Simulation summary

Crystal & Symmetry & Method & Remark & Maximum zone-centre vibrational frequency of the computational cell [cm⁻¹] \\
\hline
AuGeSb & P3m1 & PET-OMat-S (machine-learned potential) & doubtful: it relaxed to a cell whose proportions differ from the given one's by over 8% & 133.9 \\